First-principles data

SnF₄(001)/PbTe(100) heterojunction
functional: r2SCAN+rVV10 with HSE06 band edges
valence offset (film less substrate): -5.60 eV
conduction offset (film less substrate): -0.438 eV

RuGe(110)/Ca₃PN(110) heterojunction
functional: r2SCAN+rVV10 with HSE06 band edges
valence offset (film less substrate): 0.528 eV
conduction offset (film less substrate): -0.540 eV

Ni3Ir on amorphous HfO2
functional: r2SCAN with HSE06 band edges
remark: a learned potential made the glass; doubtful
hole barrier: 3.46 eV

WS₂/BiITe bilayer
functional: r2SCAN+rVV10
binding energy: 14.1 meV/Å²
spacing: 3.55 Å
interface dipole: 0.0272 eV

GeSe(100) deposited on Ca₃PN(100)
functional: r2SCAN+rVV10
work of separation: 1.13 J/m²
shortest distance across: 1.81 Å
interface dipole: 1.78 eV

Cu₂SiS₃(010)/Si(100) heterojunction
functional: r2SCAN+rVV10 with HSE06 band edges
valence offset (film less substrate): -0.261 eV
conduction offset (film less substrate): 1.13 eV

Nb(110) deposited on MgPdF₆(011̄2)
functional: r2SCAN+rVV10
remark: this method failed a lab check: work of separation
work of separation: 6.07 J/m²

MoSSe/HfSe₂ bilayer
functional: r2SCAN+rVV10 with HSE06 band edges
remark: this method failed a lab check: barrier for holes
hole barrier from the lower sheet into the upper: -0.269 eV

Zr₃InC₂ [P6₃/mmc, hexagonal]
functional: r²SCAN
net moment: 0.0 μB per atom

Ir(111) deposited on K₂SnCl₆(111)
functional: r2SCAN+rVV10
shortest distance across: 2.63 Å
interface dipole: 1.36 eV

AlF₃(101̄4)/trigonal SiO₂(101̄1) heterojunction, fit 2
functional: r2SCAN+rVV10 with HSE06 band edges
valence offset (film less substrate): -3.00 eV
conduction offset (film less substrate): -0.118 eV

Cu₃SiTe₄ [I4̄2m, tetragonal]
functional: r2SCAN+rVV10
shear modulus: 22 GPa
Young's modulus: 59 GPa